Calculated properties

Within SCAN+rVV10, ordered LiSn₀.₅Ge₀.₅Te₂ in Cm is found to have a hole mass (harmonic mean over directions) of 0.436 m_e.